{"compound": "LaSb", "space_group": "P4/mmm", "method": "r²SCAN+rVV10", "interband contribution to ε2 at 3 eV": 19, "interband contribution to ε2 at 5 eV": 8.3}
{"compound": "Ca2CuZn5", "space_group": "Cmcm", "method": "r2SCAN", "interband contribution to ε2 at 3 eV": 5.6, "interband contribution to ε2 at 5 eV": 3.9}
{"compound": "VAl8", "space_group": "I4/mmm", "method": "r2SCAN", "interband contribution to ε2 at 3 eV": 21, "interband contribution to ε2 at 5 eV": 5.5}
{"compound": "La4SnTe2Se", "space_group": "P2/m", "method": "r²SCAN+rVV10", "interband contribution to ε2 at 3 eV": 6.0, "interband contribution to ε2 at 5 eV": 8.6}